{"formula": "Ba2Al7Ge", "sg": "P-4m2", "case": "V_Al⁰ center (site 4 of 5), 40-atom supercell", "xc": "r²SCAN", "mean radial displacement of the defect's first coordination shell (positive outward) [angstrom]": -0.127, "maximum displacement of a host atom from its unrelaxed position [angstrom]": 0.218}
{"formula": "Y2PdAs2", "sg": "P63mc", "case": "(11-20) surface, 8.5 Å film", "xc": "HSE", "remark": "doubtful: this k-mesh is coarse for a metal", "ionization energy [eV]": 3.98}